DFT results

Within RPBE ΔSCF on r²SCAN+rVV10 geometries, a Cl atom (bonded to Ir of the surface) of reacted SiMe3Cl (split into C3H9Si (on O) and Cl (on Ir)) on Ir(111), with a quarter layer of O in fcc hollows (2×2) (coverage 0.98 per nm²) (remark: not checked against measurements; other products may be lower) is found to have a core-level Cl 2p3/2 binding-energy shift (relative to Cl bonded to Si in gaseous SiMe3Cl, after adding the adsorbate-free surface's work function) of -2.62 eV. A Cl atom (in Cl3Hf; bonded to Hf; one of 3 alike) of the adsorbed product of the step Si-H* + HfCl4 → Si-HfCl3* + HCl on H-terminated Si(110) (one H per top-layer Si atom) (0.80 nm⁻² coverage) was studied in r²SCAN ΔSCF on r²SCAN+rVV10 geometries (remark: not checked against measurements; the product may have lower forms), where its chemical shift ΔE_b of the chlorine 2p3/2 binding energy relative to chlorine bonded to hafnium in HfCl4 vapour equals -1.74 eV, its Cl 2p3/2 binding-energy shift excluding final-state relaxation, relative to Cl bound to Hf in gaseous HfCl4 equals -0.20 eV and its screening term in ΔE_B(Cl 2p3/2) relative to Hf-bound Cl in HfCl4(g) equals -1.54 eV. A Cl atom (in Cl3Si; bonded to Si, and to 2 Mo of the surface) of the adsorbed product of the step SiCl4 → SiCl3* + Cl* on bare Mo(110) (coverage 0.89 per nm²) was studied in RPBE ΔSCF on r²SCAN+rVV10 geometries (remark: not checked against measurements; the product may have lower forms), where its Cl 2p3/2 XPS chemical shift referenced to Cl bonded to Si in the free SiCl4 molecule after addition of the adsorbate-free surface's work function equals -2.72 eV. A Cl atom (in Cl2Sn; bonded to Sn, and to Ru of the surface) of reacted SnCl4 (split into Cl2Sn (on Ru) and 2 × Cl (on Al and Ru)) on bare RuAl(110) surface (1.00 nm⁻² coverage) was studied in r²SCAN ΔSCF on r²SCAN+rVV10 geometries (remark: not checked against measurements; other products may be lower), where its Cl 2p3/2 XPS chemical shift referenced to Cl bonded to Sn in the free SnCl4 molecule after addition of the adsorbate-free surface's work function equals -3.22 eV, its Cl 2p3/2 CLS in the initial-state approximation, relative to Cl bonded to Sn in gas-phase SnCl4, after addition of the adsorbate-free slab's work function equals -0.50 eV and its final-state contribution to the Cl 2p3/2 core-level shift relative to Cl bonded to Sn in gas-phase SnCl4, with the work function of the adsorbate-free surface added equals -2.72 eV.